Calculated properties

compound & symmetry & system & measured & method & conduction band minimum below the vacuum level [eV] \\
\hline
Ag2GaBSe4(101) slab & I-4, No. 82 & terminated by Se over B, from the bulk band edges & - & HSE06 hybrid DFT & 4.2 \\
Be4TeO7(110) slab & F-43m, No. 216 & terminated by half a layer of Be2O4 over Be2TeO3, from the bulk band edges & - & r2SCAN meta-GGA & 6.2 \\
Ba2ZnSe3(001) slab & Pnma, No. 62 & terminated by Ba over Se, from the bulk band edges & - & r2SCAN+rVV10 & 2.2 \\
YBi(AsO4)2(101) slab & I-4m2, No. 119 & terminated by Bi over 2 O, from the bulk band edges & - & r2SCAN meta-GGA & 2.1 \\
Mg4P6ON12(110) slab & I-43m, No. 217 & terminated by half a layer of P over 2 N, from the bulk band edges & - & r2SCAN meta-GGA & 2.4 \\
Ca2TeO5(11-2) slab & C2/c, No. 15 & terminated by O over 2 O, from the bulk band edges & - & r2SCAN meta-GGA & 3.8 \\
YRhO3(001) slab & Pnma, No. 62 & terminated by 2 O over O, from the bulk band edges & - & r2SCAN meta-GGA & 3.6 \\
AgAuP3(001) slab & C2/m, No. 12 & terminated by half a layer of Ag over P, from the bulk band edges & - & r2SCAN meta-GGA & 4.7 \\
Ga4Sb3As(100) slab & P-43m, No. 215 & terminated by half a layer of SbAs over 2 Ga, from the bulk band edges & - & r2SCAN+rVV10 & 4.7 \\
minium (red lead) & - & (100) facet, terminated by Pb (out of PbO2) over 2 O (out of PbO2) and Pb, from the bulk band edges & - & HSE06 hybrid DFT & 3.1 \\
Ba3MnSb2O9 & C2/c & (001) surface, ending in half a plane of Mn over O, from the bulk band edges & - & HSE06 hybrid DFT & 1.2 \\
LuMoO4(110) slab & C2/c, No. 15 & terminated by LuO over O, from the bulk band edges & - & HSE06 hybrid DFT & 2.4 \\
Bi6MgNb3O18(100) slab & P1, No. 1 & terminated by O over Bi, from the bulk band edges & - & r2SCAN meta-GGA & 5.5 \\
Y7ScO12(110) slab & C2/c, No. 15 & terminated by YO2 over Sc2O2, from the bulk band edges & - & r2SCAN meta-GGA & 1.1 \\
SrLa2RhO6(001) slab & P2_1/c, No. 14 & terminated by O over O and SrRh, from the bulk band edges & - & r2SCAN meta-GGA & 3.3 \\
CdTe & P6422 & (10-12) surface, ending in CdTe over CdTe and CdTe, from the bulk band edges & CdTe (F-43m): electron affinity 4.4 eV (approximate value) & r2SCAN+rVV10 & 4.9 \\
silver dichromate(10-1) slab & P-1, No. 2 & terminated by O over O and CrO, from the bulk band edges & - & r2SCAN meta-GGA & 6.0 \\
Sc(NH3)Br3(011) slab & P-1, No. 2 & terminated by 2 H over Br, from the bulk band edges & - & r2SCAN+rVV10 & 3.4 \\
C10H8CoN6O4S2(111) slab & P-1, No. 2 & terminated by H over CHO, CN (out of CHN) and CHN, from the bulk band edges & - & r2SCAN+rVV10 & 3.6 \\
mullite-type Al5O6(BO3) & - & (110) facet, terminated by O (out of AlO2) over AlO (out of AlO2) and Al, from the bulk band edges & - & HSE06 hybrid DFT & 2.4 \\
CsBiGeS4(100) slab & P2_1/c, No. 14 & terminated by BiS2 over S, from the bulk band edges & - & r2SCAN+rVV10 & 3.6 \\
CoMnV4O12(01-1) slab & P1, No. 1 & terminated by 2 O over MnV2O2, from the bulk band edges & - & HSE06 hybrid DFT & 5.3 \\
Ca2Al2SiO7 & P21 & (10-1) surface, ending in O over AlO, from the bulk band edges & - & r2SCAN meta-GGA & 1.9 \\
ZnFe2(AsO4)2(OH)2(010) slab & P2_1/c, No. 14 & terminated by O over FeAsO3H, from the bulk band edges & - & r2SCAN+U & 5.4 \\